Calculated properties

formula  space group  system  method  strain energy per atom [meV/atom]  ⟨σ_∥⟩ (tension positive) [GPa]
Cs3TaO8  I-42m  +1.5% biaxial strain in the (110) plane  r²SCAN  0.660  0.560